cubic Cs2AgCoCl6 (Fm-3m) was studied in r2SCAN meta-GGA, where its formation energy from the elements equals -1.43 eV/atom.
Within r2SCAN meta-GGA, tetragonal MoCuSi2 (P4/nmm) is found to have a cell volume per atom of 13.3 A^3/atom.
tetragonal Sc3Mg4Ni2 (I4/mmm) was studied in DFT (PBE), where its ρ equals 3.24 g/cm³, its formation energy ΔE_cp relative to the most competing phases equals -5 meV atom⁻¹, its E_coh per atom equals 3.34 eV/atom and its density of states at the Fermi level equals 0.59 per eV per atom.
tetragonal YAu2Ga2 (I4/mmm) was studied in r2SCAN meta-GGA, where its elastic shear modulus equals 28 GPa and its Young modulus equals 78 GPa.
rhombohedral Ca2AsI (R-3m) was studied in r2SCAN+rVV10, where its net magnetic moment μ equals 0.00 μB/atom.
tetragonal UOsIrBe2 (P4/nmm) was studied in the learned potential PET-OMATPES, at its own relaxed structure and not DFT's, where its volume after relaxation with a machine learning potential equals 14.85 A^3/atom, its MLIP formation energy (MLIP-relaxed structures) equals -0.228 eV/atom and its ML-potential decomposition energy (negative if stable, all structures relaxed with the same potential) equals 285 meV atom⁻¹.
Within r2SCAN meta-GGA, CaLa2Se4 (I-42d) (no spin) is found to have a ρ of 5.66 g/cm³ and an E_coh per atom of 5.19 eV/atom.
Within r2SCAN+D3, triclinic KZr3I6 (P-1) (spin polarisation off) is found to have a cell volume per atom of 34.7 A^3/atom.